Computed values

Task: estimate the HSE result for V_N in copper nitride [Pm-3m, #221].
Answer: (+1/0) thermodynamic transition level above the valence band edge 0.85 eV and (+1/0) thermodynamic transition level below the conduction band edge 0.02 eV